Calculated properties

Calculations on Cs3Ta2S11 in P21/c with r2SCAN+rVV10 shifted to the HSE06 gap yield a refractive index (589 nm, 42° from c) of 2.29, a refractive index at 589 nm for light polarized along b of 2.37 and an index of refraction at 589 nm along a principal axis tilted 29° from a of 2.45.